Simulation summary

triclinic ordered Cd0.5Hg0.5InF5 (space group #2) by PBEsol → calculated band gap 2.22 eV
tetragonal TiSi4C5 (space group #82) by PBEsol → lowest optical phonon at the zone centre (negative if imaginary) 284.4 cm⁻¹, mean electronic relative permittivity 9.869, long-wavelength refractive index (mean over directions) 3.141, birefringence (extraordinary less ordinary index) -0.001
LaSc3S4 (space group Pm-3m), +1.5% biaxial strain in the (001) plane, other dimensions held by r2SCAN → lowest optical phonon at the zone centre (negative if imaginary) 90.92 cm⁻¹
orthorhombic LuSi (space group #63), in the unit cell of ScSi by LDA (VWN) → density of states within about 0.2 eV of the Fermi level 0.456 states/eV per atom, mean Fermi velocity 4.935 10⁵ m/s
Ti3Zn2Ga (space group P4/mmm), -1.5% biaxial strain in the (001) plane by PBEsol → lowest optical phonon at the zone centre (negative if imaginary) 106.9 cm⁻¹
tetragonal Ba2NiAgN (space group #123) by HSE06 (remark: without LO-TO splitting) → highest zone-center phonon frequency 684 cm⁻¹
cubic CaLaCdCu (space group #216) by PET-OMAD-S (machine-learned potential) → volume 25.3 Å³ per atom
Cu3PtGa4 (space group P4/mmm) by PBEsol → calculated band gap 0.00 eV
rhombohedral InGa3BBi5 (space group #160), in the unit cell of InGa3BSb5 by HSE06 → density of states within about 0.2 eV of the Fermi level 0.066 states/eV per atom
orthorhombic Ca2CdO3 (space group #71) by HSE06 → formation energy -2.39 eV per atom
triclinic Pb3SiGe8 (space group #1) by HSE06 → volume 26.6 Å³ per atom
trigonal Ca2CdP2 (space group #156) by PBEsol → formation energy -0.89 eV per atom